First-principles data

cubic ScFe4Zn [F-43m] was studied in DFT-r2SCAN, where its color coordinate L* equals 79, its CIELAB a* (+ red, − green) equals -1, its b* (CIELAB color) equals 4 and its CIE 1976 a,b chroma equals 4.